First-principles data

intermetallic Sr4Ag3Sn [Pmm2, No. 25], under biaxial strain of +1% in the (001) plane by r2SCAN (remark: doubtful) -> strain-induced change in total energy 0.928 meV atom⁻¹
dicesium uranyl tetrachloride (Cs2UO2Cl4) [C2/m, No. 12], +2.25% biaxial (001) strain at constant perpendicular cell length by SevenNet-0+D3(BJ) (machine-learned potential) -> strain-induced change in total energy 2.718 meV atom⁻¹, average of the two in-plane principal stresses (tension taken as positive) 0.614 GPa